Simulation summary

formula, theory, remark, single-path hopping rate in the most favorable direction at 25 °C [s⁻¹], single-path hopping rate in the most favorable direction at 100 °C [s⁻¹], single-path hopping rate in the most favorable direction at 250 °C [s⁻¹], single-path hopping rate in the most favorable direction at 400 °C [s⁻¹]
single Mo adatom on the Cu(100) surface whose outermost layer is one-quarter Zr, transition-state theory on PBEsol, "not checked against measurements; the adatom is metastable, as it's lower once it enters or rearranges the surface; functionals disagree on its spin; the added element's arrangement is assumed; the prefactor is assumed, and may be tenfold off", 6.7e+07, 8.3e+08, 1.6e+10, 8.8e+10